Simulation summary

an N vacancy with added H near the interface of h-BN on monolayer WSe2, 1.9 Å into the h-BN from interface 1
functional: HSE06+D3(BJ)
remark: one site in one model; shallow levels aren't counted; includes a wider rearrangement of the stack; its depth differs with its charge
charge state of lowest formation energy for E_F from E_v to E_c of monolayer WSe2: 0.00 e